BO3Ti (C2/c); r2SCAN+U; E_form: -3.0 eV per atom
IrLi4O7Os (P1); r2SCAN; E_form: -1.6 eV per atom
TaF5 (I4/m); r2SCAN+U; E_form: -3.4 eV per atom [measured: TaF5 (C2/m): formation enthalpy = -1902 kJ/mol (298 K)]
HgNO2 (P2_1/c); r2SCAN+rVV10; E_form: -0.2 eV per atom
Cl8Nb4O5 (C2); r2SCAN+rVV10; E_form: -2.2 eV per atom
Lu3RuRhIn4 (P-6); r2SCAN; E_form: -0.6 eV per atom
BaCu2LaO5 (P4/mmm); r2SCAN; E_form: -2.0 eV per atom
HgI (I4/mmm); r2SCAN+D4; E_form: -0.3 eV per atom [measured: formation enthalpy = -121.3 kJ/mol for Hg2I2 (tetragonal)]
KO4ScSi (I-4); r2SCAN; E_form: -3.0 eV per atom
O4RbScZr (P2_1/m); r2SCAN+rVV10; E_form: -3.4 eV per atom
Bi11Ni10 (C2/m); r2SCAN+rVV10; E_form: 0.0 eV per atom
Fe3Mn6Se10 (P2); r2SCAN; E_form: -0.7 eV per atom